First-principles data

Crystal; Symmetry; Case; Method; Remark; Calculated largest energy gap near the Fermi level [eV]
RbScGeCl6; P312, No. 149; neutral Cl-site vacancy (VCl), periodic cell with 27 atoms; DSH; doubtful; 3.369